According to r²SCAN+D3(BJ)-ATM, MgS2 in No. 205 has a ΔH_f of -1.22 eV/atom.
At the HSE level, GaAl4As3Bi2 in No. 160 (remark: doubtful: it includes the strain energy of another functional's geometry) shows a ΔH_f of -0.31 eV/atom.
At the PET-OMat-S (machine-learned potential) level, Mo2SnPb3 in Fmm2 shows a ΔH_f of 0.32 eV/atom.
At the MACE-MPA-0 (machine-learned potential) level, Nb2Au in No. 129 shows a ΔH_f of -0.12 eV/atom.